DFT results

At the DFT (PBEsol) level, BaGaGeH in #156 (lattice parameters set to SrGaGeH values) shows a shear modulus (Hill average) of 48.82 GPa, a Young's modulus (Hill average) of 119.7 GPa, an elastic constant C11 of 172.1 GPa, an elastic constant C12 of 46.13 GPa, an elastic constant C13 of 46.86 GPa and an elastic constant C33 of 77.72 GPa. According to PET-OMat-S (machine-learned potential), VW2CN2 in P3m1 has a shear modulus (Hill average) of 201.2 GPa, a Young's modulus (Hill average) of 504.5 GPa, an elastic constant C11 of 623.6 GPa, an elastic constant C12 of 193.7 GPa, an elastic constant C13 of 176.0 GPa and an elastic constant C33 of 741.0 GPa. At the MACE-MPA-0 (machine-learned potential) level, In2AlGaS6 in R3 shows a shear modulus (Hill average) of 17.10 GPa, a Young's modulus (Hill average) of 47.52 GPa, an elastic constant C11 of 118.9 GPa, an elastic constant C12 of 71.31 GPa, an elastic constant C13 of 39.51 GPa and an elastic constant C33 of 111.8 GPa. At the PET-OMat-S (machine-learned potential) level, Rb2LiTe3 in Cmcm shows a shear modulus (Hill average) of 8.04 GPa and a Young's modulus (Hill average) of 20.12 GPa. According to MACE-MPA-0 (machine-learned potential), WHfSi2 in Pmc21 (remark: doubtful: it relaxed to a cell whose proportions differ from the given one's by over 8%) has a shear modulus (Hill average) of 52.27 GPa, a Young's modulus (Hill average) of 141.2 GPa, a Poisson's ratio (Hill average) of 0.351, a longitudinal speed of sound in a polycrystal of 4.485 km/s, a transverse speed of sound in a polycrystal of 2.149 km/s and an elastic Debye temperature of 289.5 K. At the rev-vdW-DF2 level, HfSSe in #156 shows a shear modulus (Hill average) of 26.46 GPa, a Young's modulus (Hill average) of 64.68 GPa, an elastic constant C11 of 134.2 GPa, an elastic constant C12 of 26.73 GPa and an elastic constant C13 of 10.59 GPa. At the MACE-MPA-0 (machine-learned potential) level, YZn2 in Fd-3m shows a shear modulus (Hill average) of 36.69 GPa, a Young's modulus (Hill average) of 92.30 GPa, an elastic constant C11 of 115.7 GPa, an elastic constant C12 of 37.50 GPa, an elastic constant C44 of 35.17 GPa and a Poisson's ratio (Hill average) of 0.258. According to MACE-MPA-0 (machine-learned potential), Fe3C2 in #62 has a shear modulus (Hill average) of 105.3 GPa, a Young's modulus (Hill average) of 258.7 GPa, a Poisson's ratio (Hill average) of 0.228, a longitudinal speed of sound in a polycrystal of 6.144 km/s, a transverse speed of sound in a polycrystal of 3.646 km/s and an elastic Debye temperature of 600.3 K.